[r2SCAN] aluminum nitride in P6_3mc, (0001) I1 intrinsic stacking fault, under 2% compressive biaxial strain in the plane (remark: not checked against measurements): fault energy = 77.9 mJ/m²
[LDA on r2SCAN geometries] indium arsenide in F-43m, (110) APB, after sliding sideways from the ideal structure, under 3% tensile strain along the plane's normal, counting the work against that constant stress (remark: not checked against measurements): fault energy = 359 mJ/m²
[LDA on r2SCAN geometries] silicon carbide in P6_3mc, extrinsic stacking fault (ESF) on (0001) (remark: not checked against measurements): fault energy = -42.3 mJ/m²